Q: What does r²SCAN give for the LiH(211) surface (F$\bar{4}$3m, no. 216)?
A: The surface energy is 0.7 J/m2.

Q: What does r2SCAN+rVV10 give for the Sc$_5$Si$_2$Bi$_2$(100) surface (Cmce, no. 64)?
A: The surface energy is 0.8 J/m2.